DFT results

DFT-r2SCAN run on monoclinic La2RuCuZn (P2_1/m) finished: states at the Fermi level per eV per atom of its element (La 5d) = 0.82, states at the Fermi level per eV per atom of its element (La 4f) = 0.078, states at the Fermi level per eV per atom of its element (Ru 4d) = 0.46, states at the Fermi level per eV per atom of its element (Cu 3d) = 0.11, states at the Fermi level per eV per atom of its element (Zn 3d) = 0.008
DFT-r2SCAN run on cubic Gd6Mg23C (Fm-3m) finished: net magnetic moment = 0.00 μB per atom
r2SCAN+U run on triclinic Cu5Mn2O10 (P-1) finished: formation energy = -0.99 eV per atom
r2SCAN+U run on monoclinic Ag2PdCr2O6 (C2/m) finished: nearest neighbours (Cr–O) = 1.96 Å, nearest neighbours (Pd–O) = 2.01 Å, nearest neighbours (Ag–O) = 2.09 Å